bare RuAl(110), surface Ru atom (bonded to 6 Al and 4 Ru, and to C and Al of the adsorbate; 0.2 Å above the adsorbate-free surface's top heavy atom; one of 2 alike) beside intact adsorbed AlMe3, coverage 1.00 per nm² / RPBE ΔSCF on r2SCAN+rVV10 geometries (remark: its lab check passed, but had no case like this; its calibration, in a metal, may not carry over) / Ru 3d5/2 BE (vs. E_F, one-point calibration to experiment) 278.93 eV
pristine Ru(0001), surface Ru atom (bonded to 9 Ru, and to 2 C and Cr of the adsorbate; 0.1 Å above the adsorbate-free surface's top heavy atom; one of 2 alike) beside reacted Cr(CO)6 (split into C4CrO4 (on Ru) and 2 × CO (on Ru)), coverage 0.99 per nm² / r2SCAN ΔSCF on r2SCAN+rVV10 geometries (remark: its lab check passed, but had no case like this; other products may be lower) / Ru 3d5/2 BE (vs. E_F, one-point calibration to experiment) 279.71 eV / Ru 3d5/2 relative binding energy (substrate line set to zero) -0.29 eV / ΔBE_initial(Ru 3d5/2) vs. substrate peak -0.33 eV / screening component of the substrate-referenced ruthenium 3d5/2 binding-energy shift 0.04 eV